First-principles data

With r2SCAN, we obtain for an As-for-Se substitution (next to 3 Cd and 1 Mg) in Cd5 Mg1 S2 Se4 (R3) (1 in 8) a total magnetic moment per cell of 1 μ_B and a largest local spin magnetic moment μ_spin of 0.389 μ_B.

Calculations on a neutral vacancy on the O sublattice (site 3 of 8) in Al1 Nb2 O8 Sc1 (Cm) (36-atom cell) with LDA yield a total magnetic moment per cell of 1.988 μ_B and a largest local spin magnetic moment μ_spin of 1.139 μ_B.

With PBEsol+SOC, we obtain for N substituting for O (6-fold site) in Rb2LaNb2O7Cl (P4/mmm) (14.3% N) a total magnetic moment per cell of 1 μ_B and a max. abs. orbital moment on a single atom of 0.003 μ_B.

Calculations on a Sn-for-P substitution in ordered CdGe0.5Si0.5P2 (I-4) (1 in 20) with r2SCAN yield a total magnetic moment per cell of 1 μ_B and a largest local spin magnetic moment μ_spin of 0.177 μ_B.

Calculations on a Gd-for-In substitution in InSb (indium antimonide) (1 in 16) with r2SCAN yield a total magnetic moment per cell of 7 μ_B and a largest local spin magnetic moment μ_spin of 6.851 μ_B.

With vdW-DF2, we obtain for Sr substituting for Ba in BaMgLaRuO6 (I-4) (1 in 4) (remark: not the ground state) a total magnetic moment per cell of 12 μ_B and a largest local spin magnetic moment μ_spin of 1.908 μ_B.

With WC, we obtain for a neutral Cu interstitial defect in Ba3 Ni1 O9 Sb2 (P-3m1) (30-atom cell) (remark: doubtful: the moment doesn't fit the electron count, so bands are partly filled on this k-mesh) a total magnetic moment per cell of 3.246 μ_B and a largest local spin magnetic moment μ_spin of 1.560 μ_B.

With r2SCAN+D3(BJ), we obtain for an As-for-Se substitution (site 4 of 4) in AlSe (aluminum monoselenide) (P63mc) (1 in 24) (remark: doubtful) a total magnetic moment per cell of 0.125 μ_B and a largest local spin magnetic moment μ_spin of 0.029 μ_B.

With r2SCAN, we obtain for a neutral As vacancy in SrAs (Immm) (32-atom cell) (remark: doubtful) a total magnetic moment per cell of 0.500 μ_B and a largest local spin magnetic moment μ_spin of 0.066 μ_B.

With HISS, we obtain for an Ag-for-Mo substitution in hexagonal molybdenum ditelluride (1 in 8) (remark: doubtful) a total magnetic moment per cell of 0.500 μ_B and a largest local spin magnetic moment μ_spin of 1.445 μ_B.

Calculations on Fe substituting for Mn (site 2 of 2) in Rb2Mn3O4 (P-1) (1 in 12) with PBEsol (remark: not the ground state; doubtful: the moment doesn't fit the electron count, so bands are partly filled on this k-mesh) yield a total magnetic moment per cell of 58.88 μ_B and a largest local spin magnetic moment μ_spin of 4.023 μ_B.

Calculations on a neutral vacancy on the Ti sublattice in ordered Hf0.5Ti0.25Zr0.25O2 (I-4) (48-atom cell) with r2SCAN+D3(BJ)-ATM yield a total magnetic moment per cell of 4 μ_B and a largest local spin magnetic moment μ_spin of 0.752 μ_B.

Calculations on a Re-for-Si substitution in SiO2 (silica) (P6322) (25% Re) with r2SCAN yield a total magnetic moment per cell of 1 μ_B.

Calculations on a neutral F interstitial defect in Bi1 Cl1 O3 Se1 (P212121) (24-atom cell) with LDA (remark: doubtful) yield a total magnetic moment per cell of 0.000 μ_B and a largest local spin magnetic moment μ_spin of 0.000 μ_B.

With r2SCAN, we obtain for a Li-for-Mg substitution (site 2 of 3) in ordered Mg0.625Zn0.375O (P2/m) (1 in 10) a total magnetic moment per cell of 0.941 μ_B and a largest local spin magnetic moment μ_spin of 0.103 μ_B.

Calculations on a neutral F interstitial defect in NaO (sodium peroxide) (Cmce) (32-atom cell) with r2SCAN+D3(BJ) yield a total magnetic moment per cell of 1 μ_B and a largest local spin magnetic moment μ_spin of 0.119 μ_B.